Simulation summary

Within DFT (PBEsol), Ce3ZrO8 (space group P4/mmm, tetragonal) is found to have a B0 of 206 GPa.
Ge2Al2Te5 (space group P-3m1, trigonal) was studied in rev-vdW-DF2 (remark: doubtful), where its N(E) within ~0.2 eV of EF equals 0.130 states/eV per atom.
Within hybrid DFT (HSE06), an ultrathin sheet of ordered Mg0.5Cd0.5Cl2 (in-plane uniaxial ε = +2%, ⊥ shortest lattice translation) is found to have an electron affinity (EA) of 3.06 eV.
Na2TaNbO6 (space group P4/m) was studied in DFT (PBEsol), where its volume per atom equals 11.9 Å3/atom.
Hf6Mn16Ge7 (space group Fm-3m, cubic) was studied in DFT (PBE), where its E_form equals -0.28 eV per atom.
Within DFT (PBEsol), HfTiN (space group Cmmm) (-2.4% uniaxial strain along [010]) is found to have a longest Ti–X distance (X = first-shell neighbor) of 2.101 Å and a mean lateral strain ε_lat of 0.565 %.
Within DFT (PBE), Sc3V3Bi2 (space group Amm2, orthorhombic) (under 1 GPa pressure) (remark: doubtful) is found to have a longest Sc–X distance (X = first-shell neighbor) of 3.223 Å and a ΔV/V of -1.287 %.
Zr3Mn3Bi2 (space group R32, rhombohedral) (without spin polarization) was studied in DFT (r2SCAN) (remark: doubtful: it includes the strain energy of another functional's geometry), where its energy difference ΔE with respect to the ferromagnetically initialised state equals 1031 meV per Mn atom.
ordered Si3.5Ge1.5C2 (space group R3m, rhombohedral) was studied in DFT-LDA, where its volume per atom equals 13.6 Å3/atom.
Within DFT (PBE), Cd2MgSeTe2 (space group P3m1, trigonal) is found to have an a of 4.559 Å, a c-axis lattice parameter of 11.10 Å, a crystallographic density Dx of 4.848 g/cm^3, a mean NN distance of 2.732 Å, a smallest first-neighbour distance of magnesium of 2.589 Å and a longest Mg–X distance (X = first-shell neighbor) of 2.801 Å.
Sr2NbTiO6 (space group P4/mmm) (+1.5% biaxial strain in the (100) plane) was studied in rev-vdW-DF2, where its volume per atom equals 13.1 Å3/atom.
MnBiO4 (space group Cmcm, orthorhombic) was studied in DFT-LDA, where its volume per atom equals 11.2 Å3/atom.
Within SevenNet-0 (machine-learned potential), TaNbAsP (space group Imm2) (-2.4% biaxial strain in the (010) plane) is found to have a strain energy of 10.35 meV/atom and a mean in-plane normal stress in the tension-positive convention of -4.213 GPa.
Within DFT (PBE), LiGaAsCl (space group I212121) (at 6 GPa) is found to have a volume per atom of 19.9 Å3/atom.
LiTiWO5 (space group Amm2, orthorhombic) (uniaxial strain ε = -1.5% along [001]) was studied in DFT (PBEsol), where its longest O–X distance (X = first-shell neighbor) equals 2.136 Å and its mean lateral strain ε_lat equals 0.424 %.
AuBiP2O7 (space group C2, monoclinic) was studied in MACE-MPA-0 (machine-learned potential), where its modulus of rigidity (Hill average) equals 20.07 GPa, its E_Hill equals 54.19 GPa, its Hill-averaged Poisson ratio equals 0.350, its longitudinal sound velocity vl (polycrystalline) equals 3.841 km/s, its transverse acoustic velocity vT in polycrystalline form equals 1.845 km/s and its Debye characteristic temperature from elastic data equals 251.3 K.
Within DFT-LDA, AuAg2AsS4 (space group P-42m, tetragonal) (remark: doubtful: it includes the strain energy of another functional's geometry) is found to have an E_form of -0.04 eV per atom.
Within optB86b-vdW, W3Mn3B4 (space group Amm2, orthorhombic) is found to have a total magnetic moment per atom of 0.47 μ_B/atom.
ordered W0.625Mo0.375 (space group R32, rhombohedral) was studied in PET-OMat-S (machine-learned potential), where its softest optical mode frequency at q = 0 (negative if unstable) equals 106.0 1/cm.
Within SevenNet-l3i5 (machine-learned potential), a sheet of NbS2 (remark: without LO-TO splitting) is found to have a highest-frequency Γ mode without LO–TO splitting of 350 1/cm.
Au4CuIn2Sn (space group Pmm2, orthorhombic) was studied in PBE+D3(BJ), where its N(E) within ~0.2 eV of EF equals 0.352 states/eV per atom.
ordered Mg0.25Cd0.75O (space group Amm2, orthorhombic) was studied in DFT (PBEsol), where its calculated min. direct gap equals 0.288 eV.
Within r²SCAN+rVV10, YGaInN3 (space group P3m1) (remark: doubtful) is found to have a mh* (harmonic average over directions) of 0.673 m_0.
HfSi2CGe2 (space group Cm) was studied in DFT (PBE), where its E_form equals 0.16 eV per atom.
Within DFT (PBE), HfTi2TaSi4 (space group Pmmm, orthorhombic) (remark: without LO-TO splitting) is found to have a highest-frequency Γ mode without LO–TO splitting of 369 1/cm.
alpha-SnSe (space group Pnma, orthorhombic) (uniaxial strain ε = +2.25% along [010]) was studied in rev-vdW-DF2, where its longest Se–X distance (X = first-shell neighbor) equals 2.854 Å and its mean lateral strain ε_lat equals -0.860 %.
Within PET-OMAD-S (machine-learned potential), ordered Hf0.5Zr0.5TiMoN3 (space group Pm, monoclinic) (+1% isotropic strain within the (001) plane) is found to have a volume per atom of 10.4 Å3/atom.
GeSc2Se2Te2 (space group I-4m2, tetragonal) was studied in DFT (r2SCAN), where its effective mass of electrons equals 0.50 m_0.
MoO3 (space group Cmcm) (+2.4% shear strain between [100] and [001]) was studied in rev-vdW-DF2, where its mean NN distance equals 1.802 Å, its smallest first-neighbour distance of molybdenum equals 1.679 Å and its longest Mo–X distance (X = first-shell neighbor) equals 1.679 Å.
Within PET-MAD-S 1.6 (machine-learned potential), ordered Ge0.5Si0.5O2 (space group Cc, monoclinic) (+1% isotropic strain within the (100) plane) is found to have a volume per atom of 15.0 Å3/atom.
PbZn5S3Se3 (space group Cm, monoclinic) was studied in r²SCAN0, where its calculated min. direct gap equals 3.611 eV.
Within DFT-LDA, KInBr2 (space group P-3m1, trigonal) (remark: doubtful: it includes the strain energy of another functional's geometry) is found to have an E_form of -1.32 eV per atom.